When tetragonal SrAgO2 (P4/mmm, No. 123) is calculated with MACE-MPA-0 (machine-learned potential), the bulk elastic modulus is 82 GPa.
We ran DFT-r2SCAN on tetragonal TiNi3Al2 (P4/mmm, No. 123) and found that its bulk elastic modulus is 174 GPa.
We ran DFT-PBEsol on rhombohedral K2InBiBr6 (R3, No. 146) and found that its bulk elastic modulus is 16 GPa.
When CdZn5STe3Se2 (Cm) is calculated with DFT-PBEsol, the bulk elastic modulus is 55 GPa.
We ran DFT-PBEsol on Y5LiS8 (I-4) and found that its bulk elastic modulus is 80 GPa.
We ran DFT-PBEsol on SnSi4C (Imm2) and found that its bulk elastic modulus is 93 GPa.
We ran DFT-PBEsol on Pt5Pd3 (R-3m) and found that its bulk elastic modulus is 259 GPa.
We ran PET-MAD-S 1.6 (machine-learned potential) on orthorhombic TaNbBi2 (Pmm2, No. 25) and found that its bulk elastic modulus is 124 GPa.
When tetragonal MoIr2Al (P4/mmm, No. 123) is calculated with DFT-HSE06, the bulk elastic modulus is 302 GPa.
We ran PET-OMAD-S (machine-learned potential) on HgPb3S3Se (Pmmm) and found that its bulk elastic modulus is 56 GPa.
We ran DFT-PBEsol on LiHf2N3 (P-3m1) and found that its bulk elastic modulus is 147 GPa.
We ran SevenNet-l3i5 (machine-learned potential) on tetragonal Ti4W (I4/m, No. 87) and found that its bulk elastic modulus is 143 GPa.
When trigonal Ba3FeBi2O9 (P-3m1, No. 164) is calculated with DFT-PBEsol, the bulk elastic modulus is 127 GPa.
We ran DFT-PBEsol on monoclinic Ge3CO8 (C2, No. 5) and found that its bulk elastic modulus is 45 GPa.
We ran PET-OMat-S (machine-learned potential) on orthorhombic CaMg2VO4 (Cmmm, No. 65) (remark: not the ground state) and found that its bulk elastic modulus is 134 GPa.
When tetragonal BeAu2SiTe4 (I-4, No. 82) is calculated with DFT-PBEsol, the bulk elastic modulus is 61 GPa.
We ran rev-vdW-DF2 on cubic Li3VTe4 (P-43m, No. 215) and found that its bulk elastic modulus is 10 GPa.
We ran SevenNet-l3i5 (machine-learned potential) on tetragonal Mn4AlC (I422, No. 97) and found that its bulk elastic modulus is 139 GPa.
We ran DFT-PBEsol on Ga2AlN2P (Imm2) and found that its bulk elastic modulus is 140 GPa.
We ran DFT-PBEsol on tetragonal LaY2Cu (P4/mmm, No. 123) and found that its bulk elastic modulus is 46 GPa.
We ran PET-OMat-S (machine-learned potential) on CoNbO3 (R-3) (remark: not the ground state) and found that its bulk elastic modulus is 136 GPa.
When cubic SrCaAgAs (F-43m, No. 216) is calculated with MACE-MPA-0 (machine-learned potential), the bulk elastic modulus is 32 GPa.
We ran DFT-PBEsol on trigonal MgCdZn4Te6 (P3m1, No. 156) and found that its bulk elastic modulus is 45 GPa.
When cubic MgY3O (Pm-3m, No. 221) is calculated with N12, the bulk elastic modulus is 75 GPa.